First-principles data

ωB97M-V/SMD//B3LYP-D4 gives the aqueous cleavage of the Si-N bond of Si(NHSiH3)2F-NHSiH3 (a cluster model of silicon nitride) by HF with H3O⁺ (3 further explicit waters, etchant at 1 mol/L, its parts already together, associative path) (remark: this method missed its lab check; in ωB97M-V/SMD it lies below a neighboring minimum, so is no barrier from that side) a G_rel of the 4th TS (H transfer, 25 °C, zero at separated reactants) of -44.8 kJ mol⁻¹.